DFT results

WSSe, two-dimensional (2D) nanosheet, in-plane strain: +1%, biaxial by hybrid DFT (HSE06) -> calculated band gap Eg 2.03 eV
V2Se3Te, two-dimensional (2D) nanosheet, in-plane strain: -1.2%, biaxial by DFT-PBE -> calculated band gap Eg 0.00 eV
diamond cubic elemental silicon (space group Fd-3m) by SCC-DFTB (tight binding) -> calculated band gap Eg 1.27 eV; vs observed: band gap = 1.12 eV (diamond structure)
yttrium monohydride, two-dimensional (2D) nanosheet by DFT-PBEsol -> calculated band gap Eg 0.00 eV
MgKP (space group P4/nmm), -3% isotropic strain within the (110) plane by GW (G0W0@PBE) -> calculated band gap Eg 2.97 eV
AlBiO3 (space group P6_3/mmc) by DFT (LDA) -> calculated band gap Eg 1.15 eV
KSbO3 (space group R-3) by vdW-DF-cx -> calculated band gap Eg 2.84 eV
GaPb3 (space group Fm-3m) by DFT-PBE -> calculated band gap Eg 0.00 eV
ZnPbO2 (space group P4mm), +2.4% axial strain along [110] at fixed cross-section by rVV10 -> calculated band gap Eg 1.56 eV
Zr3GeO8 (space group I-42m), +2.4% biaxial strain in the (001) plane, other dimensions held by HSE06@PBE -> calculated band gap Eg 5.86 eV
Ga2B2N3P (space group Pmm2), at 2 gigapascals by DFT (LDA) -> calculated band gap Eg 0.00 eV
Ca2OF2 (space group Cmmm) by DFT (r2SCAN) -> calculated band gap Eg 3.43 eV